When the (310) surface plane of HgZn3Te4 in P-43m is calculated with r²SCAN+rVV10 (remark: perhaps lowered by a distortion), the E_surf is 0.46 J m-2. When the (411) surface of Ca3Ni4Ga4 in I-43m (no spin) is calculated with DFT (r2SCAN), the E_surf is 1.30 J m-2. We ran r²SCAN+rVV10 on the (001) surface of Li4Ge5O12 in P-1 (atoms: as cut) and found that its semilocal IP is 7.38 eV and its E_vac − E_CBM (semilocal DFT) is 3.49 eV. We ran a hydrogen-like model (on r²SCAN's band mass) on an interstitial hydrogen atom (H_i) in Sr9Sn3O2 in P-3m1 (remark: a hydrogen-like estimate) and found that its HSE06 donor ionization energy is 0.00 eV and its HSE06 depth of the defect's deepest level from the nearer band edge is 0.00 eV.